1. PbSnTe2 in P4/mmm, No. 123: DFT-PBEsol relative energy vs. Pmm2 ordering 1.805 meV/atom
2. Mg2HgZnSeTe3 in Amm2: DFT (r2SCAN) relative energy vs. Pmm2 ordering -22.31 meV/atom